compound, symmetry, case, functional, result
intermetallic Ir8Co, "I4/mmm, tetragonal", "(100) facet, 16.1 Å slab", GGA-PBEsol, surface energy per unit area 3.40 J/m2
Mg2Pd3Sn, P-3m1, -, HSE, "near-Fermi-level density of states (DOS, window half-width ≈ 0.2 eV) 0.284 states/eV per atom"
intermetallic MgSc3Au2, "Pmc2_1, orthorhombic", "neutral V_Mg defect, 24 atoms per supercell", TASK, "near-Fermi-level density of states (DOS, window half-width ≈ 0.4 eV) 0.650 states/eV per atom"
CuHgSI, "Pna2_1, orthorhombic", "(100) facet, 10.6 Å slab", HSE, theoretical bandgap energy 2.21 eV
YCoAl2, Cmcm, -, PBEsol+DMFT, theoretical bandgap energy 0.00 eV
YbRu2Si2 (ytterbium ruthenium silicide), "I4/mmm, tetragonal", -, HSEsol, "near-Fermi-level density of states (DOS, window half-width ≈ 0.2 eV) 0.275 states/eV per atom"
Pb3CdS4 (lead cadmium sulfide), "Imm2, orthorhombic", "(100) facet, 10.1 Å slab", HSE12+SOC, ionization potential (IP) 5.54 eV
intermetallic Ba5SrPd4Cd4, "C2/m, monoclinic", -, PET-OMat-S (machine-learned potential), polycrystalline shear wave velocity 1.445 km/s; Debye temperature from elastic constants 149.9 K